orthorhombic ZrPd₆Ga (Amm2), (001) biaxial strain, ε∥ = +1.5%, ε⊥ = 0 / PBEsol / average DOS within approximately ±0.4 eV of the Fermi level: 0.503 states/eV per atom / energy relative to the unstrained structure: 8.646 meV per atom / mean in-plane stress σ∥ (positive = tensile): 5.888 GPa
cubic MnFe₁₁Ir₄ (Pm3̄m) / OFR2 / average DOS within approximately ±0.4 eV of the Fermi level: 0.813 states/eV per atom / spin polarization near the Fermi level: 14.09 % / largest atomic spin magnetic moment: 2.890 Bohr magnetons
orthorhombic CuGeP₂ (Pmm2) / BEEF-vdW / average DOS within approximately ±0.4 eV of the Fermi level: 0.332 states/eV per atom
hexagonal ZrMn₆GaSi₅ (P6̄m2) / HSE06 / average DOS within approximately ±0.4 eV of the Fermi level: 0.316 states/eV per atom / spin polarization near the Fermi level: -11.04 % / largest atomic spin magnetic moment: 3.870 Bohr magnetons
tetragonal ScU₃Cu₈Si₈ (I4mm), ε_biax = +4.5% in the (001) plane / LDA / average DOS within approximately ±0.4 eV of the Fermi level: 1.209 states/eV per atom / spin polarization near the Fermi level: 64.09 % / largest atomic spin magnetic moment: 1.806 Bohr magnetons
L12 LaPd₃ (Pm3̄m) / HSE12s / average DOS within approximately ±0.4 eV of the Fermi level: 0.204 states/eV per atom
rhombohedral Mo₃IrPtAl₃ (R3) / r2SCAN / average DOS within approximately ±0.4 eV of the Fermi level: 0.769 states/eV per atom
hexagonal AgAuIn₄ (P6̄m2) / r²SCAN+SOC (remark: doubtful) / average DOS within approximately ±0.4 eV of the Fermi level: 0.306 states/eV per atom
trigonal PdNi₆Au₂In₃ (P3m1) / r2SCAN / average DOS within approximately ±0.4 eV of the Fermi level: 0.791 states/eV per atom
trigonal W₂MoSiC₄ (P3m1), ordered P3m1 structure with 20% unlike-atom pairs / LAK / average DOS within approximately ±0.4 eV of the Fermi level: 0.470 states/eV per atom
tetragonal CrNbCN (P4/mmm) / TPSS / average DOS within approximately ±0.4 eV of the Fermi level: 0.377 states/eV per atom / largest atomic spin magnetic moment: 2.426 Bohr magnetons
cubic Cu₄As₆N₁₂O (I4̄3m), P = 12 GPa / MS1 (remark: doubtful: the average over energy may be far from the value at the Fermi level itself, and can even change the other way) / average DOS within approximately ±0.4 eV of the Fermi level: 0.393 states/eV per atom / spin polarization near the Fermi level: -73.77 %
FeIr2Zn (R-3m), spins parallel / HSE12s / average DOS within approximately ±0.4 eV of the Fermi level: 0.361 states/eV per atom / spin polarization near the Fermi level: -37.17 % / largest atomic spin magnetic moment: 3.634 Bohr magnetons
trigonal ordered Hf₀.₆Ti₀.₄Se₁.₄Te₀.₆ (P3m1) / r²SCAN+D3(BJ) / average DOS within approximately ±0.4 eV of the Fermi level: 0.300 states/eV per atom
orthorhombic Cd₅Ir₆Al (Immm) / HISS / average DOS within approximately ±0.4 eV of the Fermi level: 0.341 states/eV per atom
tetragonal Ca₃Fe₂O₅I₂ (I4/mmm) / WC / average DOS within approximately ±0.4 eV of the Fermi level: 0.323 states/eV per atom / spin polarization near the Fermi level: -23.37 % / largest atomic spin magnetic moment: 3.428 Bohr magnetons